Calculated properties

CaMg2Al20 [No. 156] / r2SCAN / formation energy from the elements: 0.0 eV per atom
TiGeSe [No. 129] / r2SCAN+rVV10 / formation energy from the elements: -0.9 eV per atom
Pb2LuNbO6 [R3] / r2SCAN / formation energy from the elements: -2.5 eV per atom
LaCuTe2 [Pnma] / r2SCAN / formation energy from the elements: -1.1 eV per atom
gamma′-Ni3Al [No. 221] / PBE / formation energy from the elements: -0.4 eV per atom; vs experiment: formation enthalpy -37.6 kcal/mol (Cu3Au type)
Zr2Ir9Pt4Al5 [P4/mmm] / r2SCAN / formation energy from the elements: -0.8 eV per atom
Ca2PbZr3N4 [No. 166] / r2SCAN / formation energy from the elements: -1.5 eV per atom
Mg2Hf3 [No. 164] / r2SCAN / formation energy from the elements: 0.1 eV per atom
CdZnGeO4 [I212121] / r2SCAN / formation energy from the elements: -1.6 eV per atom
ThRhGe [No. 63] / r2SCAN / formation energy from the elements: -1.0 eV per atom
delafossite CuInO2 / r2SCAN+rVV10 / formation energy from the elements: -1.4 eV per atom
Th2N2Se [P-3m1] / r2SCAN+rVV10 / formation energy from the elements: -2.2 eV per atom
SrEuBr2F2 [P4mm] / r2SCAN+rVV10 / formation energy from the elements: -3.4 eV per atom
Na3BaAcO4 [No. 1] / r2SCAN / formation energy from the elements: -2.3 eV per atom
TaICl [No. 216] / HSE06+D3 / formation energy from the elements: -0.7 eV per atom
ErCu4Al [No. 65] / r2SCAN / formation energy from the elements: -0.3 eV per atom